With r²SCAN, we obtain for a free-standing 5 nm thick (111) film of Au [Fm-3m] (21 atomic layers, 300 K, current along [10-1], by projection on atomic spheres) a relative contribution of atomic layer 7 from the top to the ballistic conductance of 4.8 %, a relative contribution of atomic layer 8 from the top to the ballistic conductance of 4.8 %, a relative contribution of atomic layer 9 from the top to the ballistic conductance of 4.7 %, a relative contribution of atomic layer 10 from the top to the ballistic conductance of 4.8 %, a relative contribution of atomic layer 11 from the top to the ballistic conductance of 4.7 % and a relative contribution of atomic layer 12 from the top to the ballistic conductance of 4.8 %.
With r²SCAN, we obtain for a free-standing 2.97 nm thick (110) film of OsAl [Pm-3m] (14 atomic layers, 300 K, current along [001], by projection on atomic spheres) a fraction of the ballistic conductance carried by layer 7 from the top (Al/Os) of 6.9 %.
Calculations on a free-standing (101) slab, 1.27 nm thick, of tetragonal Os₂Al₃ [No. 139] (21 atomic layers, both faces Al-terminated and cut 0.59 Å above the next Al layer, 300 K, current along [010], by projection on atomic spheres) with r²SCAN (remark: magnetic here, unlike the bulk, perhaps spuriously; functionals differ widely on its moments) yield a G_layer/G_total (ballistic, layer 1 from the top, Al) of 0.9 %, a G_layer/G_total (ballistic, layer 2 from the top, Al) of 1.7 %, a G_layer/G_total (ballistic, layer 3 from the top, Os) of 14.1 %, a G_layer/G_total (ballistic, layer 4 from the top, Os) of 7.9 %, a G_layer/G_total (ballistic, layer 5 from the top, Al) of 0.9 % and a G_layer/G_total (ballistic, layer 6 from the top, Al) of 0.5 %.
With r²SCAN, we obtain for a free-standing 1.78 nm thick (110) film of Mo [Im-3m] (8 atomic layers, 300 K, current along [1-1-1], by projection on atomic spheres) a relative contribution of atomic layer 7 from the top to the ballistic conductance of 10.1 % and a relative contribution of atomic layer 8 from the top to the ballistic conductance of 18.9 %.
With r²SCAN, we obtain for a free-standing (0001) slab, 1.48 nm thick, of hexagonal vanadium disilicide [No. 180] (7 atomic layers, 300 K, current along [11-20], by projection on atomic spheres) (remark: magnetic here, unlike the bulk, perhaps spuriously) a fraction of the ballistic conductance carried by layer 1 from the top (V/Si) of 13.5 %, a fraction of the ballistic conductance carried by layer 2 from the top (V/Si) of 16.2 %, a fraction of the ballistic conductance carried by layer 3 from the top (V/Si) of 16.7 %, a fraction of the ballistic conductance carried by layer 4 from the top (V/Si) of 15.3 %, a fraction of the ballistic conductance carried by layer 5 from the top (V/Si) of 16.4 % and a fraction of the ballistic conductance carried by layer 6 from the top (V/Si) of 11.4 %.
Calculations on a free-standing (110) slab, 5.06 nm thick, of cubic nickel monoaluminide [No. 221] (25 atomic layers, 300 K, current along [001], by projection on atomic spheres) with r²SCAN yield a fraction of the ballistic conductance carried by layer 7 from the top (Al/Ni) of 3.9 %, a fraction of the ballistic conductance carried by layer 8 from the top (Al/Ni) of 3.9 %, a fraction of the ballistic conductance carried by layer 9 from the top (Al/Ni) of 3.9 %, a fraction of the ballistic conductance carried by layer 10 from the top (Al/Ni) of 3.9 %, a fraction of the ballistic conductance carried by layer 11 from the top (Al/Ni) of 3.9 % and a fraction of the ballistic conductance carried by layer 12 from the top (Al/Ni) of 3.9 %.
Calculations on a free-standing 1.24 nm diameter [0001] nanowire of Pd2Si [P-62m] (30 atoms per repeat, as Pd20Si10, 300 K, current along the wire, by projection on atomic spheres) with r²SCAN yield a G_undercoordinated/G_total (ballistic) of 65.0 %.
With r²SCAN, we obtain for a free-standing (112) slab, 1.81 nm thick, of tetragonal niobium monoarsenide [No. 109] (16 atomic layers, unlike faces with the top one Nb-terminated, 300 K, current along [1-10], by projection on atomic spheres) (remark: magnetic here, unlike the bulk, perhaps spuriously; functionals differ widely on its moments; another spin state competes; the density wasn't fully converged) a G_layer/G_total (ballistic, layer 1 from the top, Nb) of 18.5 %, a G_layer/G_total (ballistic, layer 2 from the top, As) of 1.3 %, a G_layer/G_total (ballistic, layer 3 from the top, Nb) of 9.8 %, a G_layer/G_total (ballistic, layer 4 from the top, As) of 1.0 %, a G_layer/G_total (ballistic, layer 5 from the top, Nb) of 6.8 % and a G_layer/G_total (ballistic, layer 6 from the top, As) of 0.7 %.
Calculations on a free-standing (100) slab, 0.92 nm thick, of cubic trimolybdenum silicide [No. 223] (7 atomic layers, both faces Mo/Si-terminated, 300 K, current along the less conductive in-plane <100> axis, by projection on atomic spheres) with r²SCAN yield a fraction of the ballistic conductance carried by layer 7 from the top (Mo/Si) of 22.3 %.
Calculations on a free-standing (100) slab, 1.06 nm thick, of cubic titanium(III) nitride [No. 225] (5 atomic layers, with 5.6 F atoms/nm² adsorbed in an ordered layer on the top face, 300 K, current along [011], by projection on atomic spheres) with r²SCAN yield a proportion of the total ballistic conductance G_bal in the fluorine adlayer of 0.2 %, a fraction of the ballistic conductance carried by layer 1 from the top (Ti/N) of 15.6 %, a fraction of the ballistic conductance carried by layer 2 from the top (Ti/N) of 19.5 %, a fraction of the ballistic conductance carried by layer 3 from the top (Ti/N) of 20.7 %, a fraction of the ballistic conductance carried by layer 4 from the top (Ti/N) of 23.4 % and a fraction of the ballistic conductance carried by layer 5 from the top (Ti/N) of 20.6 %.
Calculations on a free-standing 0.85 nm thick (100) film of Mo2N [I41/amd] (4 atomic layers, 300 K, current along [010], by projection on atomic spheres) with r²SCAN yield a fraction of the ballistic conductance carried by layer 1 from the top (Mo/N) of 28.5 % and a fraction of the ballistic conductance carried by layer 2 from the top (Mo/N) of 21.5 %.
Calculations on a free-standing (001) slab, 1.75 nm thick, of orthorhombic titanium monosilicide [No. 62] (28 atomic layers, both faces Si/Ti-terminated and cut 1.13 Å above the next Si/Ti layer, 300 K, current along [010], by projection on atomic spheres) with r²SCAN yield a G_layer/G_total (ballistic, layer 7 from the top, Si) of 0.5 %, a G_layer/G_total (ballistic, layer 8 from the top, Ti) of 5.0 %, a G_layer/G_total (ballistic, layer 9 from the top, Ti) of 6.7 %, a G_layer/G_total (ballistic, layer 10 from the top, Si) of 0.4 %, a G_layer/G_total (ballistic, layer 11 from the top, Si) of 0.4 % and a G_layer/G_total (ballistic, layer 12 from the top, Ti) of 6.3 %.